Simulation summary

thermal ALD of NiSi on Ni/Si-terminated NiSi(010) (axes b < a < c) from Ni(acac)2, then Si2Cl6, then H2 (doses: 10 Pa for 2 s then 100 Pa for 10 s then 100 Pa for 10 s, with 5 s purges, acac: acetylacetonate) was studied in a mean-field microkinetic model on r2SCAN+rVV10//rev-vdW-DF2 (worse than guessing on published processes) (remark: this model missed its lab check; the precursor already loosens a ligand as it lands; the model has no sink for the precursor's carbon, so any that stays limits growth; saturation is unsure, as dense layers rebuild the surface; no growth of NiSi, with solid SiO2 favoured; that may be false, as this functional puts deposition too far uphill), where its net GPC (Ni, 200 °C) equals 0.00 atoms/nm², its net GPC (Si, 200 °C) equals 0.00 atoms/nm², its net GPC (Ni, 300 °C) equals 0.00 atoms/nm² and its net GPC (Si, 300 °C) equals 0.00 atoms/nm². Within a mean-field microkinetic model on RPBE//rev-vdW-DF2 (worse than guessing on published processes), thermal ALD of Ni on Ni(111) from Ni(iPr-dad)2, then HI, then H2 (doses: 10 Pa for 2 s then 100 Pa for 10 s then 100 Pa for 10 s, with 5 s purges, iPr-dad: 1,4-diisopropyl-1,4-diazabutadiene) (remark: this model missed its lab check; the model has no sink for the precursor's carbon, so any that stays limits growth; etching; that may be false, as this functional puts deposition too far uphill) is found to have a net GPC (Ni, 200 °C) of -2.1 atoms/nm², a net GPC (Ni, 300 °C) of -350 atoms/nm² and a net GPC (Ni, 400 °C) of -2100 atoms/nm². Within a mean-field microkinetic model on optB88-vdW//rev-vdW-DF2 (worse than guessing on published processes), ABC-type thermal ALD of Ni₂Si (A = Ni(CO)₄, B = SiHCl₃, C = H₂) on the Ni-terminated δ-Ni₂Si(100) surface in the b < a < c cell setting (doses: 10 Pa for 2 s then 100 Pa for 10 s then 100 Pa for 10 s, with 5 s purges) (remark: this model missed its lab check; growth from the precursor alone may be false; the model has no sink for the precursor's carbon, so any that stays limits growth; unlimited, CVD-like growth from an endless supply of gas, off the film's composition, with solid C favoured) is found to have a net GPC (Ni, 200 °C) of 130000 atoms/nm².